- ZrCp(NMe2)3 adsorbed on bare CoSi2(111), ending in a Si-Co-Si trilayer, undissociated, 0.91 molecules/nm²: r2SCAN+rVV10 (remark: partly dissociated, with a bond stretched by over 18%) closest bonding distance of adsorbate Zr to surface Co 3.22 Å, largest-magnitude change in Zr-C bond length on adsorption (signed) 1.736 Å, largest-magnitude change in Zr-N bond length on adsorption (signed) 0.255 Å, largest adsorption-induced change in C-C bond length -0.039 Å